Calculated properties

Task: estimate the r²SCAN+rVV10 result for individual Bi atom on free-standing graphene with a pore-6 defect (six atoms of one ring removed) and 6 N substitutionals on the rim sites (at its landing site) (remark: this method missed its lab check).
Answer: absolute out-of-plane displacement from the sheet mid-plane 0.00 Å

Task: estimate the harmonic transition-state theory on r²SCAN+rVV10//rev-vdW-DF2 result for the surface reaction SiF3I(ads) → SiF2I(ads) + F(ads) on C49-TiSi2(021) with Si termination (lattice parameters a < c < b) (remark: the same calculation in rev-vdW-DF2 missed its lab check on barriers; the path may rise further; only an estimate, as no saddle converged).
Answer: log10 of the forward rate constant in s⁻¹ at 200 °C 8.7, log10 of the forward rate constant in s⁻¹ at 300 °C 9.2, log10 of the forward rate constant in s⁻¹ at 400 °C 9.6 and log10 of the reaction probability per gas-surface collision at 300 °C -4.4

Q: What does PBEsol ΔSCF on r²SCAN+rVV10 geometries give for a Si atom (bonded to N and 3 C) of intact adsorbed SiMe3(NMe2) on adsorbate-free Rh(111) (adsorbed at an areal density of 1.01/nm²) (remark: not checked against measurements; the hole is probably overscreened in this small cell)?
A: The core-level Si 2p3/2 binding-energy shift (relative to Si bonded to N and 3 C in gaseous SiMe3(NMe2), after adding the adsorbate-free surface's work function) is 0.29 eV.

Q: What does r²SCAN+rVV10 give for HCl-covered GaN(10-10) (3.0 HCl/nm², initially bare) (0.99 nm² surface cell)?
A: The E_vac(modified) − E_vac(unmodified), each relative to the potential deep in the slab is 1.10 eV.

Task: estimate the DFT-HSE06 result for interstitial H near the interface of a-SiO2 on a-InGaZnO4 (interface model 2) (0.2 Å from interface 1 in a-InGaZnO4, bonded to 1 O for q = +1 and to 1 In + 1 Zn for q = -1) (remark: one site in one model; one charge is only metastable; the glass itself may hold the carrier; includes a wider rearrangement of the stack; this method missed its lab check; includes rebonding).
Answer: ΔQ = (Σ mi ΔR_i²)^½ between charge states +1 and -1 37.4 amu^½ Å

Task: estimate the rev-vdW-DF2//r²SCAN+rVV10 result for the reaction InH2* + F* → In vacancy + InH2F(g) at a top In atom (originally bonded to 6 F) on InF3 (01-12) surface (1.17 nm² surface cell) (remark: not checked against measurements; a state may be metastable).
Answer: ΔE_des of the etch product 2.99 eV

Q: What does LC-ωPBE-D3(BJ)/SMD//B3LYP-D4 give for the aqueous cleavage of the Si-O bond of SiF3-OSi(CH3)3 (a cluster model of a silylated oxide or low-k film) by HF (3 further explicit waters, etchant at 1 mol/L, associative path) (remark: this method missed its lab check)?
A: The relative free energy of the product complex (PC) at 25 °C, with the sum of the isolated reactants set to zero is 17.9 kJ mol⁻¹.

Q: What does r²SCAN+rVV10 give for the reaction C3H9OSi* + H2O → C3H10OSi + OH* at a full inhibitor layer of chlorotrimethylsilane (bound by SiMe3Cl + H* → SiC3H9* + HCl; 2.5 per nm²) on amorphous HfO2 with 6.7 OH/nm² (1.19 nm² supercell) (remark: one patch of a glass that a learned potential made)?
A: The Bader partial charge on the reacting Hf atom in the transition-state structure is 2.76 e and the Bader partial charge on the reacting H atom in the transition-state structure is 0.64 e.

Q: What does harmonic transition-state theory on RPBE//rev-vdW-DF2 give for dissociation of adsorbed CH2NH2 into CH2NH* and H* on Al-terminated θ-CuAl2(001)?
A: The log10 of the forward rate constant in s⁻¹ at 200 °C is 3.8, the log10 of the forward rate constant in s⁻¹ at 300 °C is 5.4, the log10 of the forward rate constant in s⁻¹ at 400 °C is 6.5 and the common logarithm of the rate constant of the back reaction in s⁻¹ per site, at 300 °C and unit coverages is 0.8.

Q: What does DFT (LDA) give for AbA BcB-stacked Janus bilayer MoSSe (S-Mo-Se/Se-Mo-S) (stacking listed bottom to top, anions in uppercase, symmetric dual-gate doping, electronic temperature 300 K, fixed atomic positions) (remark: not checked against measurements)?
A: The proportion of carriers residing in layer 1 from the bottom for a total sheet electron density of 0.3×10¹³ cm⁻² is 0.57, the proportion of carriers residing in layer 2 from the bottom for a total sheet electron density of 0.3×10¹³ cm⁻² is 0.43, the proportion of carriers residing in layer 1 from the bottom for a total sheet electron density of 1×10¹³ cm⁻² is 0.57, the proportion of carriers residing in layer 2 from the bottom for a total sheet electron density of 1×10¹³ cm⁻² is 0.43, the proportion of carriers residing in layer 1 from the bottom for a total sheet electron density of 3×10¹³ cm⁻² is 0.56 and the proportion of carriers residing in layer 2 from the bottom for a total sheet electron density of 3×10¹³ cm⁻² is 0.44.

Task: estimate the transition-state theory with Eckart tunneling on PBE0-D3(BJ)//ωB97X-D3(BJ) result for the gas-phase formation of MoO(CH3O)F3 and HF from MoOF4 and CH3OH by protonolysis (remark: the same calculation in ωB97M-V missed its lab check on rates).
Answer: base-10 logarithm of the limiting high-pressure rate constant k∞ in cm³ molecule⁻¹ s⁻¹ at 100 °C -15.2, base-10 logarithm of the limiting high-pressure rate constant k∞ in cm³ molecule⁻¹ s⁻¹ at 200 °C -14.9, base-10 logarithm of the limiting high-pressure rate constant k∞ in cm³ molecule⁻¹ s⁻¹ at 300 °C -14.7 and base-10 logarithm of the limiting high-pressure rate constant k∞ in cm³ molecule⁻¹ s⁻¹ at 400 °C -14.6

Task: estimate the RPBE result for a periodically ordered alloy containing 1 Ge_Si per 16 Si lattice sites in Si (elemental silicon) [Fd-3m] (Si15Ge (F-43m), uncharged cell).
Answer: average lattice parameter a referred to the host unit cell 5.514 Å

Task: estimate the r²SCAN+rVV10 result for a substrate-free ZrO2 film 3 cation layers thick, cut parallel to the (211) plane of the antipolar Pbca crystal (clean slab, indexed to a 10.1 × 5.3 × 5.1 Å bulk cell) (remark: not checked against measurements).
Answer: surface stress component parallel to the 7.32 Å lattice vector (positive = tensile) 3.53 N/m, surface stress τ transverse to the 7.32 Å unit-cell edge (τ > 0 tensile) 3.66 N/m and shear surface stress abs(f12) (axis 1 along the 7.32 Å lattice vector) 0.13 N/m

Task: estimate the PBE0-D3(BJ)/SMD//B3LYP-D4 with no outer waters and a literature proton hydration energy result for the aqueous-phase conversion of [Cu(OH)(H2O)5]⁺ to [Cu(OH)2(H2O)3] with release of H2O and H⁺ (remark: the same calculation in ωB97M-V/SMD missed its lab check; the method's mean absolute error on like measurements is 4.1 log units).
Answer: pK_a at 25 °C 9.3

Q: What does ωB97M-V//ωB97X-D3(BJ) give for the gas-phase dissociation SiMe3(CF3) → SiMe3 + CF3 (remark: not checked against measurements)?
A: The dissociation energy at 0 K is 4.15 eV.

Task: estimate the LAK with a full core hole on r²SCAN geometries result for the mean spectrum of 32 random O atoms in amorphous 1:3:6 indium-gallium-zinc oxide (defect-free model, absolute energies fixed by the experimental peak of ZnO, 1 eV broadening applied) (remark: not checked against measurements; a learned potential made the glass).
Answer: σ_abs at the only O K-edge peak 0.96 Mb

Task: estimate the ωB97M-V//PBE0-D3(BJ) result for the gas-phase reaction Zn(NEt2)2 + H2O → Zn(NEt2)(OH) + HNEt2 (remark: not checked against measurements).
Answer: enthalpy change of the reaction at 298 K -16.5 kJ mol⁻¹, reaction free energy at 298 K and 1 bar -29 kJ mol⁻¹, reaction free energy at 500 K and 1 bar -41 kJ mol⁻¹ and reaction free energy at 700 K and 1 bar -52 kJ mol⁻¹

Q: What does harmonic transition-state theory on optB88-vdW//rev-vdW-DF2 give for SiI3OH* → SiI3* + OH* on Si-terminated tetragonal WSi2(112) (remark: the same calculation in rev-vdW-DF2 missed its lab check on barriers; a lower path, on which other bonds change too, may exist; only an estimate, as no saddle converged; further bonds break past the saddle)?
A: The log10 of the forward rate constant in s⁻¹ at 200 °C is 9.1, the log10 of the forward rate constant in s⁻¹ at 300 °C is 9.7, the log10 of the forward rate constant in s⁻¹ at 400 °C is 10.1, the common logarithm of the rate constant of the back reaction in s⁻¹ per site, at 300 °C and unit coverages is -2.7 and the log10 of the reaction probability per gas-surface collision at 300 °C is -1.0.

Q: What does harmonic transition-state theory on RPBE//rev-vdW-DF2 give for transfer of the cyclo-CCHCHCHCH ligand from the Ru adatom of Ru(cyclo-CCHCHCHCH)* to the Ru(0001) surface?
A: The log10 of the forward rate constant in s⁻¹ at 200 °C is 5.0, the log10 of the forward rate constant in s⁻¹ at 300 °C is 6.5, the log10 of the forward rate constant in s⁻¹ at 400 °C is 7.5 and the common logarithm of the rate constant of the back reaction in s⁻¹ per site, at 300 °C and unit coverages is 9.8.

Task: estimate the RPBE result for a single H adatom on Pt(111) (remark: not checked against measurements).
Answer: energy change on adsorbing an isolated atom on the surface (negative if bound) -2.642 eV

Task: estimate the RPBE ΔSCF on r²SCAN+rVV10 geometries result for a surface Ru atom (bonded to 6 Al and 4 Ru, and to 2 C and Ni of the adsorbate; 0.2 Å above the adsorbate-free surface's top heavy atom; one of 2 alike) beside intact adsorbed NiCp2 on clean RuAl(110) slab (adsorbed at an areal density of 1.00/nm²) (remark: its lab check passed, but had no case like this; partly dissociated, with a bond stretched by over 18%; its calibration, in a metal, may not carry over).
Answer: BE(Ru 3d5/2) relative to the Fermi edge with single-line experimental calibration 279.07 eV

Task: estimate the DFT-r2SCAN result for Cu segregant at the Σ11 (113)[1-10] STGB in fcc Al (most stable solute configuration, Γ = 1/0.93 atoms/nm²).
Answer: distance between the copper solute and its closest aluminum neighbor 2.62 Å and Voronoi polyhedral volume of the Cu solute atom 15.3 Å³

Task: estimate the rev-vdW-DF2 result for the reaction chain-C6* → CCCCC* + C* on Co/Si-terminated CoSi(100) (chain-C6: a chain of bare carbon atoms) (remark: this method missed its lab check; the barrier may be far too high, as the path may not begin at the reactant's lowest pose).
Answer: transition-state energy relative to the adsorbed reactant 1.54 eV

Q: What does HSE06-D3//r²SCAN+rVV10 give for GaEt3 adsorbed on dried amorphous SiO2, with strained, exposed Si and 1.4 free OH per nm² (coverage 0.69 per nm², reacted: split into GaC4H10 (on O) and C2H5 (on Si), 1 Ga-C bond opened) (remark: the same calculation in r2SCAN+rVV10 missed its lab check; one small patch, and a learned potential made the glass; the surface is metastable, as it has a lower form; other products may be lower)?
A: The adsorption energy with surface reaction, referenced to the gas-phase molecule (exothermic negative) is -3.59 eV.